SiCl₂OCH(CH₂N(CH₃)₂)(CH₃)* → dmap* + SiCl₂* on Ni-terminated δ-Ni₂Si(100) (b < a < c), dmap: 1-dimethylamino-2-propoxide; rev-vdW-DF2 (remark: this method missed its lab check; the barrier may be too low, as DFT didn't follow the whole path); activation energy from the adsorbed reactant 1.16 eV
reaction RuO(tmm)* → RuO* + tmm* on Ru(10-11), tmm: trimethylenemethane; rev-vdW-DF2 (remark: this method missed its lab check; DFT didn't follow the whole path); activation energy from the adsorbed reactant 0.65 eV
reaction RhCp(CO)* → Rh(Cp)* + CO* on Rh(111); RPBE//rev-vdW-DF2 (remark: the top lies below the separated reactants or products); activation energy from the adsorbed reactant -0.41 eV
MoO₂Br(a) → MoO₂(a) + Br(a) on the Mo(321) facet; rev-vdW-DF2 (remark: this method missed its lab check); activation energy from the adsorbed reactant 0.08 eV
H loss from cyclo[C(CHCH₂)CHCHCHCH]* to the surface, giving cyclo[C(CHCH)CHCHCHCH]* + H*, on Ir(211); optB88-vdW//rev-vdW-DF2 (remark: the same calculation in rev-vdW-DF2 missed its lab check); activation energy from the adsorbed reactant 0.80 eV
H loss from adsorbed CH₃C(CH₃)CH₃ to give CH₃C(CH₂)CH₃* and H* on β-Mo₂N(001) with Mo/N termination; optB88-vdW//rev-vdW-DF2 (remark: the same calculation in rev-vdW-DF2 missed its lab check); activation energy from the adsorbed reactant 0.46 eV
reaction SiBr2CH3* → CH3* + SiBr2* on Si/Ti-terminated C54-TiSi2(131) (axes a < b < c); r²SCAN+rVV10//rev-vdW-DF2 (remark: the same calculation in rev-vdW-DF2 missed its lab check; only an estimate, as no saddle converged; a reactant or product has no intact minimum); activation energy from the adsorbed reactant 1.55 eV
formation of AlH₂* and N(CH₃)₂* from AlH₂(N(CH₃)₂)* on the Al₃Ta(110) surface terminated by Al atoms; r²SCAN+rVV10//rev-vdW-DF2 (remark: the same calculation in rev-vdW-DF2 missed its lab check); activation energy from the adsorbed reactant 1.07 eV; ETS − E(gas-phase reactant) -1.67 eV